Crystal	Space group	System	Method	Remark	Result
zinc blende indium phosphide	F-43m	O–C complex (O_P–C_P), charge 0, Cs symmetry, local vibrational mode: the 3rd highest of 6, mainly a stretch of In-C	r2SCAN	the structure may be metastable in r2SCAN	isotope shift of the harmonic wavenumber (¹³C in place of ¹²C at the defect's C) -17.8 cm-1
HZO (HfZrO4)	Pc	Si–N complex (Si_Hf–N_O), polar orthorhombic phase, Hf and Zr in alternate (001) planes, charge +2, at a 4-fold site of O, C1 symmetry, local vibrational mode: the 3rd highest of 4, mainly a stretch of O-Si	r2SCAN	its lab check passed, but had no case like this	isotope shift of the harmonic wavenumber (³⁰Si in place of ²⁸Si at the defect's Si) -9.4 cm-1; isotope shift of the harmonic wavenumber (¹⁸O in place of ¹⁶O at an O 1.65 Å from the defect's Si) -12.2 cm-1